| Compound | Space group | Case | experimental value | Functional | Remark | Result |
|---|---|---|---|---|---|---|
| monoclinic AgCl₄CoCs₂I₂ | C2/m | - | - | HSE06 hybrid DFT | - | CBM effective mass 2.10 m_0 |
| monoclinic BiIn₃Se | P2₁/m | - | - | DFT (PBEsol) | without LO-TO splitting | ω_max(Γ) 174 1/cm |
| tetragonal Fe₂Ni₃PdPt₂ | P4mm | neutral nickel vacancy (next to 4 Fe, 4 Ni and 4 Pt), 32-atom cell | - | SOGGA | - | DOS within ~0.4 eV of EF 0.982 states/eV per atom; spin polarisation near the Fermi level -54.83 %; total magnetic moment per cell 35.95 μB; maximum site-projected spin moment 3.099 μB |
| orthorhombic MoO₈VW₂(100) | Cmm2 | 10.2 Å film | - | r2SCAN meta-GGA | doubtful | electron affinity 4.47 eV |
| Lu4Al3GaC4 | Cm | - | - | r²SCAN+SOC | doubtful: it includes the strain energy of another functional's geometry | E_f -0.59 eV/atom |
| orthorhombic Bi₂Ti(010) | Fddd | 10.1 Å film | - | r²SCAN+D3(BJ)-ATM | - | electron work function 4.19 eV |
| cubic Al₁₆Ir₇Ti₆ | Fm-3m | manganese-for-iridium substitution (site 1 of 2), 1 in 7 | - | vdW-DF-cx | doubtful: it includes the strain energy of another functional's geometry | substitutional energy 2.41 eV |
| tetragonal CaNi₄Si₆(001) | I-42m | 8.4 Å film | - | PBEsol+DMFT | - | max. long-lived d moment (PM state) 0.037 μB; maximum short-time (τ = 0) d-shell moment 0.965 μB; quasiparticle mass renormalisation 1.081 |
| Mg2GeO4 | Fddd | neutral O vacancy, 28-atom cell, from the pure elements | - | SevenNet-0 (machine-learned potential) | - | formation energy E_f 3.77 eV |
| tetragonal Ga₃IrLa(100) | I4mm | 6.4 Å film | - | r2SCAN meta-GGA | - | electron work function 3.94 eV |
| monoclinic Ga₈N₃P₃Sb₂ | Cm | - | - | HSE06 hybrid DFT | - | DOS within ~0.4 eV of EF 0.067 states/eV per atom |
| rhombohedral Ti₅V₈ | R-3m | neutral interstitial oxygen, 52-atom cell | - | DFT-LDA | - | DOS within ~0.4 eV of EF 1.447 states/eV per atom |
| tetragonal Al₄Ni₃Rh | P4/mmm | copper-for-nickel substitution (site 1 of 2), 1 in 12 | - | r2SCAN meta-GGA | - | a 5.792 Å; c-axis lattice parameter 2.917 Å; ⟨dNN⟩ (dopant site, 8-fold coordination) 2.498 Å; lattice volume change on a per-atom basis 0.543 % |
| rhombohedral ordered Ba₀.₅Sr₀.₅Te | R3m | - | - | r²SCAN+D4 | - | harmonic average of the effective mass of holes over crystal directions 0.407 m_0 |
| monoclinic MgSe₂SiTe₂Tl₂ | C2 | - | - | AM05 | - | calculated VBM–CBM gap 0.64 eV |
| tetragonal Ba₅Sr₄ | I4/mmm | neutral strontium-on-barium antisite (next to 4 Ba and 4 Sr), 27-atom cell, Ba-rich | - | DFT (PBEsol) | - | formation energy E_f -0.02 eV |
| HP2-S₂Si | - | iron-for-silicon substitution (site 2 of 3), 1 in 12 | - | DD-r²SCANH | doubtful: the run may have ended in a false, metastable or unconverged electronic or spin state | calculated largest energy gap near the Fermi level 1.642 eV; calculated energy separation between the highest filled and lowest empty states 1.642 eV; total magnetic moment per cell 2 μB; maximum site-projected spin moment 2.360 μB |
| tetragonal Co₄Rh | I4/mmm | - | - | PBEsol+SOC | - | calculated VBM–CBM gap 0.00 eV |
| tetragonal IrMgPtTi | I-4m2 | - | - | SevenNet-l3i5 (machine-learned potential) | - | lowest ω_opt(Γ) (< 0 if imaginary) 88.54 1/cm |
| hexagonal Al₃In₂PdY₃ | P-62m | - | - | PET-OMat-S (machine-learned potential) | - | bulk modulus B0 74 GPa |
| PbO | Pnma | sheet, 1 layer | bulk PbO (α-PbO litharge, tetragonal, P4/nmm): band gap 1.92 eV | HSE06 hybrid DFT | - | calculated VBM–CBM gap 3.40 eV |
| monoclinic SZn | Cm | germanium-for-sulfur substitution (site 4 of 5), 1 in 20 | - | DD-RSH-CAM | - | calculated energy separation between the highest filled and lowest empty states 0.000 eV |
| monoclinic Bi₂IInSe₄ | C2/m | neutral indium-on-bismuth antisite, 24-atom cell, from the pure elements | - | PET-MAD-S 1.6 (machine-learned potential) | - | formation energy E_f 0.18 eV |
| orthorhombic AlLuSi | Cmcm | - | - | r²SCAN+SOC | - | DOS within ~0.2 eV of EF 0.263 states/eV per atom |